1. Na2WO4 [Fd-3m]: r2SCAN meta-GGA shear modulus 34 GPa, Young's modulus 86 GPa
2. 1T-GeTe2: r²SCAN+rVV10 shear modulus 9 GPa, Young's modulus 25 GPa
3. Pt2ZnAl2Si [No. 122]: r2SCAN meta-GGA shear modulus 29 GPa, Young's modulus 81 GPa
4. KSrPO4 [No. 62]: r2SCAN meta-GGA shear modulus 33 GPa, Young's modulus 86 GPa
5. Cu11Sb3 [No. 38]: r2SCAN meta-GGA shear modulus 38 GPa, Young's modulus 102 GPa
6. TlPb3Te4 [No. 221]: r2SCAN meta-GGA shear modulus 17 GPa, Young's modulus 45 GPa
7. NiMnFeNbO6 [No. 146]: r²SCAN+rVV10 shear modulus 70 GPa, Young's modulus 187 GPa
8. RbAlSi [P4/nmm]: r2SCAN meta-GGA shear modulus 15 GPa, Young's modulus 36 GPa
9. ABW-type CsFeSiO4: r²SCAN+U shear modulus 20 GPa, Young's modulus 53 GPa
10. HfTeS [No. 62]: r2SCAN meta-GGA shear modulus 45 GPa, Young's modulus 117 GPa
11. Hg2ZnBeS4 [No. 82]: r2SCAN meta-GGA shear modulus 29 GPa, Young's modulus 76 GPa
12. BaSrCuSF3 [P4/nmm]: r2SCAN meta-GGA shear modulus 33 GPa, Young's modulus 85 GPa
13. Ba2TiSnO6 [No. 225]: r2SCAN meta-GGA shear modulus 108 GPa, Young's modulus 267 GPa
14. CsSc6Te8 [No. 51]: r2SCAN meta-GGA shear modulus 16 GPa, Young's modulus 42 GPa
15. AcRu2Ge2 [No. 139]: DFT (PBEsol) shear modulus 66 GPa, Young's modulus 166 GPa
16. GeNb2Te4 [No. 2]: r²SCAN+rVV10 shear modulus 26 GPa, Young's modulus 64 GPa
17. SrHf2O5 [No. 38]: r2SCAN meta-GGA shear modulus 76 GPa, Young's modulus 199 GPa
18. YNiSi [No. 194]: r2SCAN meta-GGA shear modulus 45 GPa, Young's modulus 119 GPa
19. Lu2CuAl3 [No. 166]: r2SCAN meta-GGA shear modulus 64 GPa, Young's modulus 157 GPa
20. ZnRe2N4 [Pnnm]: r2SCAN meta-GGA shear modulus 86 GPa, Young's modulus 222 GPa
21. ThTe [No. 221]: r²SCAN+rVV10 shear modulus 57 GPa, Young's modulus 142 GPa
22. BaSrHf2Pd4 [No. 123]: DFT (PBEsol) shear modulus 30 GPa, Young's modulus 80 GPa
23. chalcopyrite GaAlAs2: r²SCAN+rVV10 shear modulus 46 GPa, Young's modulus 115 GPa
24. Mn2CoAlC [P4/mmm]: r2SCAN meta-GGA shear modulus 88 GPa, Young's modulus 218 GPa
25. CsSrRu3RhAs4 [Pmm2]: r2SCAN meta-GGA shear modulus 30 GPa, Young's modulus 77 GPa
26. CuAlPo2 [No. 122]: r²SCAN+rVV10 shear modulus 21 GPa, Young's modulus 55 GPa
27. Ta6Ni16Ge3As4 [I4/mmm]: r2SCAN meta-GGA shear modulus 87 GPa, Young's modulus 232 GPa
28. W10Ga2C9 [No. 187]: r2SCAN meta-GGA shear modulus 221 GPa, Young's modulus 540 GPa
29. CsLi2Sb [No. 59]: r²SCAN+rVV10 shear modulus 11 GPa, Young's modulus 27 GPa
30. Nd2YSbO7 [No. 20]: DFT (PBEsol) shear modulus 75 GPa, Young's modulus 191 GPa
31. RbKCuP [No. 62]: r²SCAN+rVV10 shear modulus 9 GPa, Young's modulus 24 GPa
32. GeAs2Te4 [No. 166]: r²SCAN+D4 shear modulus 27 GPa, Young's modulus 65 GPa